Calculated properties

Ca3Pd4Sb4 in Immm, orthorhombic; r²SCAN; Pd–Sb nearest-neighbor distance: 2.69 Å; Ca–Sb nearest-neighbor distance: 3.16 Å
Suzuki-type Na6FeCl8; r2SCAN+U; Fe–Cl nearest-neighbor distance: 2.53 Å; Na–Cl nearest-neighbor distance: 2.79 Å
La3Co2Ni4 in C2/m, monoclinic; r²SCAN; Co–Ni nearest-neighbor distance: 2.27 Å; first-neighbor distance r(Ni–Ni): 2.35 Å; La–Co nearest-neighbor distance: 3.05 Å; La–Ni nearest-neighbor distance: 3.08 Å
YMn3Si2 in P6/mmm, hexagonal; r²SCAN; Mn–Si nearest-neighbor distance: 2.45 Å; Y–Si nearest-neighbor distance: 3.11 Å